Hg2SnSiP4 (I-4), Hg self-interstitial (Hg_i); r2SCAN (remark: with the framework broken); Eb of one added Hg atom -2.66 eV